Computed values

ordered LaRh₂As₁.₅P₀.₅ [P4̄m2]; r2SCAN; V/N: 18 A^3/atom
YbNa₃F₆ [P2₁/c]; r2SCAN; V/N: 14 A^3/atom
TaW3C [P4/nmm], no spin; r2SCAN; V/N: 14 A^3/atom
PdTa2S5 [C2/m]; PBE; V/N: 20 A^3/atom
CuNi2O3 [C2]; r2SCAN+U; V/N: 9 A^3/atom
SnMgTm [I4/mmm]; r2SCAN; V/N: 25 A^3/atom
Co2GaAl5 [P-6m2]; PBE; V/N: 14 A^3/atom
Ba₃CsGe₂₄ [Fm3̄m]; r2SCAN; V/N: 25 A^3/atom